Simulation summary

| compound | space group | method | result | measured |
|---|---|---|---|---|
| Al4GaSb4As | Imm2, No. 44 | r2SCAN | density ρ 4.395 g/cc; mean nearest-neighbor separation 2.615 angstrom; unit cell dimension a 4.296 angstrom; unit cell dimension b 4.298 angstrom; cell length c 30.27 angstrom; mean bond length between the Sb site and its 4 nearest neighbours 2.654 angstrom | - |
| V2CPb | P6_3/mmc, No. 194 | r2SCAN | density ρ 9.321 g/cc; mean nearest-neighbor separation 2.284 angstrom; unit cell dimension a 3.187 angstrom; cell length c 13.00 angstrom; mean bond length between the Pb site and its 12 nearest neighbours 3.083 angstrom | - |
| NbTe2 | P6_3/mmc, No. 194 | r²SCAN+D3(BJ) | density ρ 7.268 g/cc; mean nearest-neighbor separation 2.795 angstrom; unit cell dimension a 3.692 angstrom; cell length c 26.95 angstrom; mean bond length between the Te site and its 3 nearest neighbours 2.795 angstrom | NbTe2 (C2/m): density = 7.6 g/cm³ |
| CoNi5Al2 | I4/mmm, No. 139 | r2SCAN | density ρ 7.625 g/cc; mean nearest-neighbor separation 2.491 angstrom; unit cell dimension a 5.044 angstrom; cell length c 6.957 angstrom; mean Ni–neighbor distance (12 nearest neighbors) 2.501 angstrom; mean Co–neighbor distance (12 nearest neighbors) 2.501 angstrom | - |
| NiAu2Cu | Pmmm, No. 47 | r2SCAN | density ρ 15.08 g/cc; mean nearest-neighbor separation 2.649 angstrom; unit cell dimension a 2.896 angstrom; unit cell dimension b 3.341 angstrom; cell length c 5.874 angstrom; mean bond length between the Cu site and its 12 nearest neighbours 2.748 angstrom | - |
| CaAuAs | P6_3mc, No. 186 | PBEsol | density ρ 7.981 g/cc; mean nearest-neighbor separation 2.733 angstrom; unit cell dimension a 4.385 angstrom; cell length c 7.797 angstrom; mean bond length between the As site and its 10 nearest neighbours 3.047 angstrom | - |
| AgCu | P4/mmm, No. 123 | r2SCAN | density ρ 9.875 g/cc; mean nearest-neighbor separation 2.713 angstrom; unit cell dimension a 2.771 angstrom; cell length c 3.754 angstrom; mean bond length between the Ag site and its 12 nearest neighbours 2.733 angstrom | AgCu (amorphous): density = 9.75 g/cm³ (metallic glass) |
| Pt3Sn2Pb | R32, No. 155 | r2SCAN | density ρ 13.61 g/cc; mean nearest-neighbor separation 2.734 angstrom; unit cell dimension a 7.270 angstrom; cell length c 16.48 angstrom; mean bond length between the Pt site and its 8 nearest neighbours 2.777 angstrom | - |
| NbTaMo4 | P3m1, No. 156 | r2SCAN | density ρ 11.16 g/cc; mean nearest-neighbor separation 2.737 angstrom; unit cell dimension a 4.528 angstrom; cell length c 5.513 angstrom; mean bond length between the Ta site and its 8 nearest neighbours 2.773 angstrom | - |
| Ca2SeF2 | I4/mmm, No. 139 | r2SCAN | density ρ 3.746 g/cc; mean nearest-neighbor separation 2.485 angstrom; unit cell dimension a 3.787 angstrom; cell length c 12.19 angstrom; mean bond length between the Ca site and its 4 nearest neighbours 2.310 angstrom | - |
| HfTiO4 | P2_1/m, No. 11 | r2SCAN | density ρ 7.497 g/cc; mean nearest-neighbor separation 1.970 angstrom; unit cell dimension a 5.684 angstrom; unit cell dimension b 3.374 angstrom; cell length c 7.163 angstrom; conventional-cell β 110.5 ° | HfTiO4 (Pbcn): density = 7.21 g/cm³ |
| Ba2Sb | Fm-3m, No. 225 | r2SCAN | density ρ 4.687 g/cc; mean nearest-neighbor separation 3.573 angstrom; unit cell dimension a 8.251 angstrom; mean bond length between the Sb site and its 8 nearest neighbours 3.573 angstrom | Ba2Sb (La2Sb type, I4/mmm): density = 5.23 g/cm³ (X-ray diffraction) |